First-principles data

Ba-doped antipolar orthorhombic Pbca Hf0.5Zr0.5O2 with 3.12% Ba on the cation sites and 1.56% charge-compensating O vacancies on the O sites, +2% biaxial strain relative to the polar phase's (001) plane, lowest-energy orientation for this phase, one Zr16Hf15BaO63 SQS cell
functional: PBEsol
remark: not checked against measurements
shortest edge of the pseudocubic cell: 4.945 Å
middle edge of the pseudocubic cell: 5.138 Å
longest edge of the pseudocubic cell: 5.368 Å

ZrO2 (Pca2₁) doped with Sn at 6.25% of the cation sublattice, -2% biaxial strain relative to the polar phase's (111) plane, lowest-energy orientation for this phase, one Zr30Sn2O64 SQS cell
functional: r2SCAN+rVV10
remark: not checked against measurements
shortest edge of the pseudocubic cell: 5.026 Å
middle edge of the pseudocubic cell: 5.040 Å
longest edge of the pseudocubic cell: 5.227 Å

Hf0.5Zr0.5O2 (Pca2₁) doped with Ce at 6.25% of the cation sublattice, +3% biaxial strain relative to the polar phase's (001) plane, lowest-energy orientation for this phase, one Hf15Zr15Ce2O64 SQS cell
functional: r2SCAN+rVV10
remark: not checked against measurements
shortest edge of the pseudocubic cell: 4.975 Å
middle edge of the pseudocubic cell: 5.219 Å
longest edge of the pseudocubic cell: 5.428 Å

antipolar orthorhombic (Pbca) HfO2 with Sc on 12.5% of the cation sites and compensating vacancies on 3.12% of the O sites, clamped to the polar phase's (111) plane at -2% biaxial strain, in its own lowest orientation, one quasi-random Hf28Sc4O62 cell
functional: r2SCAN
remark: not checked against measurements
shortest edge of the pseudocubic cell: 4.999 Å
middle edge of the pseudocubic cell: 5.055 Å
longest edge of the pseudocubic cell: 5.167 Å

P21/c monoclinic phase of Hf0.5Zr0.5O2 with N dopants at 3.12% of anion sites and charge-neutralizing O vacancies at 1.56% of sites, +2% biaxial strain relative to the polar phase's (111) plane, lowest-energy orientation for this phase, one Hf16Zr16O61N2 SQS cell
functional: r2SCAN+rVV10
remark: not checked against measurements
shortest edge of the pseudocubic cell: 4.964 Å
middle edge of the pseudocubic cell: 5.124 Å
longest edge of the pseudocubic cell: 5.322 Å

Gd-doped antipolar orthorhombic Pbca Hf0.5Zr0.5O2 with 12.5% Gd on the cation sites and 3.12% charge-compensating O vacancies on the O sites, +2% biaxial strain relative to the polar phase's (001) plane, lowest-energy orientation for this phase, one Hf14Zr14Gd4O62 SQS cell
functional: LDA
remark: not checked against measurements
shortest edge of the pseudocubic cell: 4.960 Å
middle edge of the pseudocubic cell: 5.144 Å
longest edge of the pseudocubic cell: 5.310 Å

antipolar orthorhombic (Pbca) Hf0.5Zr0.5O2, clamped to the polar phase's (101) plane at -2% biaxial strain, in its own lowest orientation, one quasi-random Hf16Zr16O64 cell
functional: LDA
remark: not checked against measurements
shortest edge of the pseudocubic cell: 4.897 Å
middle edge of the pseudocubic cell: 5.000 Å
longest edge of the pseudocubic cell: 5.187 Å

antipolar orthorhombic (Pbca) Hf0.5Zr0.5O2 with Y on 6.25% of the cation sites and H on 3.12% of the anion sites, stress-free, one quasi-random Hf15Zr15Y2O62H2 cell
functional: r2SCAN
remark: not checked against measurements
shortest edge of the pseudocubic cell: 5.039 Å
middle edge of the pseudocubic cell: 5.100 Å
longest edge of the pseudocubic cell: 5.258 Å

N-doped antipolar Pbca ZrO2 (3.12% of anion sites) with charge-compensating vacancies on 1.56% of the O sites, Zr32O61N2 supercell in its lowest-energy orientation, clamped to the +2% biaxially strained (111) plane of the polar phase
functional: LDA
remark: not checked against measurements
shortest edge of the pseudocubic cell: 5.041 Å
middle edge of the pseudocubic cell: 5.095 Å
longest edge of the pseudocubic cell: 5.243 Å

Hf0.5Zr0.5O2 (polar orthorhombic Pca2₁) doped with Ga on 12.5% of the cation sublattice and charge-balanced by vacancies on 3.12% of O sites, 0% biaxial strain relative to the polar phase's (001) plane, lowest-energy orientation for this phase, one Hf14Zr14Ga4O62 SQS cell
functional: PBEsol
remark: not checked against measurements
shortest edge of the pseudocubic cell: 5.013 Å
middle edge of the pseudocubic cell: 5.056 Å
longest edge of the pseudocubic cell: 5.244 Å

(Sc,P)-codoped HfO2 in the non-polar Pbcn phase, with Sc on 6.25% and P on 6.25% of cation sites, relaxed lattice parameters and positions (zero stress), one Hf28Sc2P2O64 SQS, no configurational averaging
functional: r2SCAN+rVV10
remark: not checked against measurements
shortest edge of the pseudocubic cell: 4.875 Å
middle edge of the pseudocubic cell: 5.125 Å
longest edge of the pseudocubic cell: 5.603 Å

Gd-doped antipolar orthorhombic Pbca HfO2 with 12.5% Gd on the cation sites and 3.12% charge-compensating O vacancies on the O sites, 0% biaxial strain relative to the polar phase's (001) plane, lowest-energy orientation for this phase, one Hf28Gd4O62 SQS cell
functional: PBEsol
remark: not checked against measurements
shortest edge of the pseudocubic cell: 5.063 Å
middle edge of the pseudocubic cell: 5.108 Å
longest edge of the pseudocubic cell: 5.250 Å